Computed values

* CsKCd2SPo2 (Cm, No. 8): TM electron effective mass 0.15 electron masses
* SrTaNO2 (P4mm): mBJ electron effective mass 0.62 electron masses
* NbRhPb (F-43m, No. 216): TASK electron effective mass 0.24 electron masses
* Sr2ZrSnO6 (Pm, No. 6): PBEsol electron effective mass 0.52 electron masses
* Cd5PbSSe5 (R3, No. 146): PBEsol electron effective mass 0.20 electron masses
* BeMg4S5 (I-4m2): TASK electron effective mass 0.49 electron masses
* BeInAlSe3S (P1, No. 1): r2SCAN+rVV10 electron effective mass 0.23 electron masses
* ordered Mg0.5Zn0.5BeS2 (P-42m, No. 111): PBEsol electron effective mass 0.53 electron masses
* Rb2LuGaCl6 (R-3, No. 148): optB88-vdW electron effective mass 0.84 electron masses
* Cu2POF5 (Imm2, No. 44): PBEsol+D3(BJ) electron effective mass 0.67 electron masses
* Zn2HgO3 (R-3m, No. 166): r2SCAN electron effective mass 0.25 electron masses
* ordered Mg0.6Zn0.4Se0.4Te0.6 (R3m, No. 160): LDA+U electron effective mass 0.15 electron masses
* MgAl4As4Se (R3m, No. 160): PBEsol electron effective mass 0.34 electron masses
* Li2CdSiSeS2Te (P1, No. 1): PBEsol electron effective mass 0.22 electron masses
* MgGa2PbN4 (I-42m, No. 121): GLLB-SC electron effective mass 0.15 electron masses
* CsYSe2 (P-3m1): MS0 electron effective mass 0.53 electron masses
* ordered NaGaSe0.5Te1.5 (C2, No. 5): r2SCAN+D3(BJ)+SOC electron effective mass 0.24 electron masses
* BaSrMgTeO6 (Cm): PBEsol electron effective mass 0.37 electron masses
* CsLiSe (P4/nmm, No. 129): PBEsol (remark: doubtful) electron effective mass 0.61 electron masses
* AlAsGeSe (P3m1): PBEsol electron effective mass 0.45 electron masses
* LiTaPtZn (F-43m, No. 216): PBEsol electron effective mass 0.33 electron masses
* CuHg2GaS4 (I-4, No. 82): r2SCAN+D3(BJ)-ATM (remark: doubtful: the gap is so narrow that the bands may be inverted) electron effective mass 0.04 electron masses
* Mg2In2Se5 (P-3m1, No. 164): rev-vdW-DF2 electron effective mass 0.09 electron masses
* strontium aluminum tantalate (C2/m, No. 12): PBEsol electron effective mass 0.78 electron masses